## hexagonal YFe₆Sn₄Ge₂ (space group #191)
DFT (r2SCAN) results
magnetization M: 0.00 μB per atom

## Tl3FeF6 (space group R-3)
DFT-PBE results
mean atomic volume: 19.4 Å³/atom

## LiFe2O3 (space group P-1)
r2SCAN+U results
largest site-resolved magnetic moment: 3.71 Bohr magnetons
saturation magnetization: 0.00 T
absolute value of the spin polarization at E_F: 0.0 %
E(lowest non-FM order) − E(FM): -73.4 meV per magnetic atom

## tetragonal Mg₄Ni₂SiO₈ (space group #139)
r2SCAN+U results
calculated E_g^dir: 3.93 eV